Compound & Symmetry & Functional & D(E) averaged from about 0.2 eV below to about 0.2 eV above E$_{F}$ [states/eV per atom] & Spin polarisation of the electronic states near the Fermi level [%] & VRH shear modulus G [GPa] & Young's modulus (Voigt–Reuss–Hill average) [GPa] & Elastic constant C$_{11}$ [GPa] & Elastic constant C$_{12}$ [GPa] \\
\hline
Fe7Co & I4/mmm & DFT-PBEsol & 0.876 & 33.70 & 100.3 & 258.8 & 351.5 & 109.8 \\